Computed values

Dy4HgSe2 (I4/mmm) by r2SCAN+rVV10 (remark: 4f moments left out) -> magnetization M 0.00 μ_B/atom
Ba₃Mn₂O₈ (R3̄m, #166) by r2SCAN+U -> max. atomic moment 1.53 μ_B, μ0M 0.00 T, min(E_non-FM) − EFM -2 meV per magnetic atom